Calculated properties

- H abstraction from CH3CH(CH3)OH* forming CH3CH(CH3)O* and H* on Rh(111) functionalized with 1.9 acac per nm², 1.57 nm² cell, acac: acetylacetonate: rev-vdW-DF2 (remark: the barrier may be too high, as the path starts above the reactants' lowest state) O-H distance in the transition state (breaking bond) 1.53 Å, magnitude of the transition state's imaginary frequency (rigid slab) 544 cm-1, net Bader charge on the adsorbate in the transition state -0.26 e, zero-point correction to the forward barrier -0.25 eV